At the r²SCAN+rVV10 level, HCHO adsorbed on α-cristobalite SiO2(101) with 4.9 single silanols per nm² (coverage 0.61 per nm², intact) (remark: at best metastable, as a reacted form is lower in r2SCAN+rVV10) shows a shortest hydrogen bond (O-H···O, from the surface's H to the acceptor) of 1.78 Å, a largest change in C-O bond length on adsorption of 0.013 Å and a largest change in C-H bond length on adsorption of -0.010 Å.